amorphous TiO2 with 4.1 OH/nm², reaction O-H* + Hf(NMe2)4 → O-Hf(NMe2)3* + HNMe2 (Hf(NMe2)4 = tetrakis(dimethylamido)hafnium) at a full inhibitor layer of 3-hexyne (bound by hexyne + H* → C6H11*; 2.7 per nm²), less one molecule per cell,, slab cell with a surface area of 1.46 nm²; r2SCAN+rVV10 (remark: one patch of a glass that a learned potential made); Bader charge on the reacting H atom in the transition state 0.60 e; Bader charge on the reacting Hf atom in the transition state 2.51 e; Bader charge on the reacting N atom in the transition state -1.23 e
amorphous HfO2 with 6.7 OH/nm², reaction O-H* + Hf(MeCp)2Me(OMe) → O-Hf(MeCp)2Me* + MeOH (Hf(MeCp)2Me(OMe) = methoxo(methyl)bis(methylcyclopentadienyl)hafnium) at a full inhibitor layer of butanethiol (bound by BuSH + OH* → C4H9S* + H2O; 3.3 per nm²), slab cell with a surface area of 1.19 nm²; r2SCAN+rVV10 (remark: a surface atom is drawn up, over an unknown barrier; an unconfirmed saddle; one patch of a glass that a learned potential made); Bader charge on the reacting H atom in the transition state 0.63 e; Bader charge on the reacting Hf atom in the transition state 2.28 e
Ru (0001), bare, reaction [C6H5N]H* + HfCp(NMe2)3 → [C6H5N]Hf(C5H5)(NMe2)2* + HNMe2 (HfCp(NMe2)3 = (cyclopentadienyl)tris(dimethylamido)hafnium) at a full inhibitor layer of aniline (bound by aniline → C6H6N* + ½ H2; 1.9 per nm²), slab cell with a surface area of 1.57 nm²; r2SCAN+rVV10; Bader charge on the reacting H atom in the transition state 0.46 e; Bader charge on the reacting Hf atom in the transition state 2.38 e
amorphous Ta2O5 with 4.7 OH/nm², reaction O-H* + AlMe2(OiPr) → O-AlMe(OiPr)* + CH4 (first ligand exchange), lateral cell area of 1.27 nm²; r2SCAN+rVV10 (remark: one patch of a glass that a learned potential made; the saddle covers only part of the step); Bader charge on the reacting H atom in the transition state 0.48 e; Bader charge on the reacting Al atom in the transition state 2.49 e; Bader charge on the reacting C atom in the transition state -0.68 e
β-Si3N4(0001) with 6.0 × 10¹⁴ cm⁻² OH and 6.0 × 10¹⁴ cm⁻² NH, reaction N-H* + Hf(OtBu)4 → N-Hf(OtBu)3* + tBuOH (Hf(OtBu)4 = tetrakis(tert-butoxo)hafnium), slab cell with a surface area of 1.50 nm²; r2SCAN+rVV10 (remark: the slab has a lower form); Bader charge on the reacting H atom in the transition state 0.57 e; Bader charge on the reacting Hf atom in the transition state 2.67 e; Bader charge on the reacting O atom in the transition state -1.20 e
α-cristobalite SiO2(101) with 4.9 Q3 silanols (single Si-OH) per nm², reaction O-H* + Ni(acac)2 → O-Ni(acac)* + Hacac (first ligand exchange), lateral cell area of 1.63 nm²; r2SCAN+rVV10 (remark: its electronic state is in doubt); Bader charge on the reacting H atom in the transition state 0.66 e; Bader charge on the reacting Ni atom in the transition state 1.20 e
H-terminated 4H-SiC(000-1) with bilayer steps, reaction SiH2(g) + H* → SiH3* (insertion in a surface bond) at a surface Si atom at a step's edge, lateral cell area of 2.62 nm²; r2SCAN+rVV10; Bader charge on the reacting H atom in the transition state -0.69 e
non-crystalline RuO2 skin on Ru(0001) carrying 3.8 OH groups per nm² (native oxide of ruthenium, modelled), reaction [C6H5N]H* + Hf(NMe2)4 → [C6H5N]Hf(NMe2)3* + HNMe2 (Hf(NMe2)4 = tetrakis(dimethylamido)hafnium) at a full inhibitor layer of aniline (bound by aniline + OH* → C6H6N* + H2O; 3.8 per nm²), less one molecule per cell,, slab cell with a surface area of 1.57 nm²; r2SCAN+rVV10 (remark: its electronic state is in doubt; one patch of a glass that a learned potential made); Bader charge on the reacting H atom in the transition state 0.46 e; Bader charge on the reacting Hf atom in the transition state 2.51 e
m-ZrO2(-111) surface hydroxylated with 4.5 bridge-bonded OH per nm², reaction O-H* + ZrCp(NMe2)3 → O-Zr(C5H5)(NMe2)2* + HNMe2 (first ligand exchange), lateral cell area of 1.33 nm²; r2SCAN+rVV10 (remark: the saddle covers only part of the step; the saddle may be that of another motion); Bader charge on the reacting H atom in the transition state 0.40 e; Bader charge on the reacting Zr atom in the transition state 2.40 e; Bader charge on the reacting N atom in the transition state -1.07 e
NH2/OH/NH-terminated amorphous Si2N2O (1.7, 3.4 and 3.4 groups/nm², respectively), reaction N-H* + SiMe3(NMe2) → N-SiMe3* + HNMe2 (SiMe3(NMe2) = (dimethylamino)trimethylsilane), slab cell with a surface area of 1.18 nm²; r2SCAN+rVV10 (remark: one patch of a glass that a learned potential made; the slab has a lower form); Bader charge on the reacting H atom in the transition state 0.45 e; Bader charge on the reacting Si atom in the transition state 2.93 e
model of the native oxide film on cobalt, wurtzite CoO(0001) with bridging OH at a surface density of 5.7 nm⁻², reaction OH* + Hacac → acac* + H2O (Hacac = acetylacetone (enol)), slab cell with a surface area of 1.40 nm²; r2SCAN+rVV10; Bader charge on the reacting H atom in the transition state 0.62 e
AlN(0001) with 3/4 ML NH2 and 1/4 ML NH3 on the top-layer Al atoms, reaction N-H* + Hf(MeCp)2Me2 → N-Hf(MeCp)2Me* + CH4 (with that N pulled off the surface in the product's settled form, so that the unit has no bond to the surface; Hf(MeCp)2Me2 = dimethylbis(methylcyclopentadienyl)hafnium), slab cell with a surface area of 1.00 nm²; r2SCAN+rVV10 (remark: the polar slab has an unscreened field; the saddle covers only part of the step); Bader charge on the reacting H atom in the transition state 0.29 e; Bader charge on the reacting Hf atom in the transition state 2.15 e; Bader charge on the reacting C atom in the transition state -0.40 e
Mo (110), bare, reaction tBuCOOH → C5H9O* + O* + H* (in which further bonds part too; tBuCOOH = pivalic acid), slab cell with a surface area of 1.12 nm²; r2SCAN+rVV10; Bader charge on the reacting H atom in the transition state 0.13 e
TiN(111) covered by a complete O layer continuing the N sublattice, with H on one third of the O atoms, reaction OH* + Hacac → acac* + H2O (Hacac = acetylacetone (enol)), slab cell with a surface area of 0.93 nm²; r2SCAN+rVV10; Bader charge on the reacting H atom in the transition state 0.64 e
amorphous Al2O3 with 7.2 OH/nm², reaction C2H3O2* + H* → AcOH at a full inhibitor layer of acetic acid (bound by AcOH + OH* → C2H3O2* + H2O; 5.4 per nm²), slab cell with a surface area of 1.11 nm²; r2SCAN+rVV10 (remark: an unconfirmed saddle; one patch of a glass that a learned potential made; the slab has a lower form); Bader charge on the reacting H atom in the transition state 0.67 e
Pt (111), bare, reaction BuPO3H2 → O2P(OH)Bu* + H* (by O-H scission; BuPO3H2 = butylphosphonic acid), slab cell with a surface area of 1.07 nm²; r2SCAN+rVV10 (remark: its electronic state is in doubt); Bader charge on the reacting H atom in the transition state 0.28 e
strained H/GaN(0001) (ε∥ = −1.5%, H-covered away from the active site), reaction NH2* + H* → NH3(g) (recombinative desorption) at two neighbouring top atoms (Ga-NH2 and Ga-H), 0.75 ML H coverage, 1.02 nm² surface cell; r2SCAN+rVV10 (remark: the surface rearranged as it relaxed); Bader charge on the reacting H atom in the transition state 0.12 e; Bader charge on the reacting N atom in the transition state -1.21 e
OH-covered Cu2O(100) (5.6 bridging OH per nm²), a model for native Cu oxide, reaction O-H* + HfCp(OMe)3 → O-Hf(C5H5)(OMe)2* + MeOH (HfCp(OMe)3 = (cyclopentadienyl)trimethoxohafnium), slab cell with a surface area of 1.43 nm²; r2SCAN+rVV10; Bader charge on the reacting H atom in the transition state 0.61 e; Bader charge on the reacting Hf atom in the transition state 2.55 e
OH-terminated a-WO3 (4.1 OH/nm²) as a model for tungsten native oxide, reaction O-H* + MoOF4 → O-MoOF3* + HF, slab cell with a surface area of 1.46 nm²; r2SCAN+rVV10 (remark: an unconfirmed saddle; one patch of a glass that a learned potential made); Bader charge on the reacting H atom in the transition state 0.71 e; Bader charge on the reacting Mo atom in the transition state 3.02 e; Bader charge on the reacting F atom in the transition state -0.73 e
Cu (111), bare, reaction C2H5O* + H2O → EtOH + OH* at a full inhibitor layer of ethanol (bound by EtOH → C2H5O* + ½ H2; 4.7 per nm²), slab cell with a surface area of 1.48 nm²; r2SCAN+rVV10; Bader charge on the reacting H atom in the transition state 0.65 e
amorphous InGaZnO4 with a surface OH density of 6.9 nm⁻², reaction O-H* + BCl3 → O-BCl2* + HCl (first ligand exchange), lateral cell size 1.16 nm²; r2SCAN+rVV10 (remark: one patch of a glass that a learned potential made; other bonds change too; the saddle covers only part of the step; charges from the smooth valence density); net Bader charge of the reacting H at the TS 0.67 e; net Bader charge of the reacting B at the TS 2.11 e; net Bader charge of the reacting Cl at the TS -0.65 e